Calculated properties

| Crystal | Space group | System | Method | Remark | Unit cell dimension a [Å] | c lattice constant [Å] | Mean dopant-site bond length (CN = 3) [Å] | Relative change in volume per atom [%] |
|---|---|---|---|---|---|---|---|---|
| AlB2-type B2Pu | P6/mmm, #191 | C-on-B substitution (C_B), 1 in 24 | DFT-PBEsol | not the ground state | 3.092 | 3.962 | 1.699 | -0.910 |